DFT results

[ωB97M-V//ωB97X-D3(BJ)] gaseous Ru(OH)F4: quartet-to-doublet spin-state energy difference, E_doublet − E_quartet = 15.6 kJ mol⁻¹
[r2SCAN-D4//ωB97X-D3(BJ)] gaseous Co(OSi(OH)3)Cp: quartet-to-doublet spin-state energy difference, E_doublet − E_quartet = 3.5 kJ mol⁻¹